Formula & Space group & Functional & Remark & Result \\
\hline
In4Se5S & No. 8 & PET-MAD-S 1.6+D3(BJ) (machine-learned potential) & - & highest zone-centre vibration of the computed cell 291.9 cm⁻¹; energy of mixing from In2S3 and In2Se3 in the Cm structure 3.594 meV/atom \\
BeTe & No. 136 & r2SCAN & - & highest zone-centre vibration of the computed cell 503.9 cm⁻¹ \\
Mn3Pt & No. 221 & HISS & doubtful & highest zone-centre vibration of the computed cell 300.0 cm⁻¹ \\
FeN & No. 139 & SevenNet-l3i5 (machine-learned potential) & - & highest zone-centre vibration of the computed cell 223.9 cm⁻¹ \\